crystal & case & functional & remark & net Ir growth per cycle (300 °C) [atoms/nm²] \\
\hline
thermal ALD of Ir on Ir(111) from Ir(cod)Cp, then CH3CH(CH3)OH & doses: 10 Pa for 2 s then 100 Pa for 10 s, with 5 s purges, cod: 1,5-cyclooctadiene & a mean-field microkinetic model on r2SCAN+rVV10//rev-vdW-DF2 (worse than guessing on published processes) & this model missed its lab check; the model has no sink for the precursor's carbon, so any that stays limits growth; no growth of Ir, with solid C favoured; that may be false, as this functional puts deposition too far uphill; not yet steady & 0.00 \\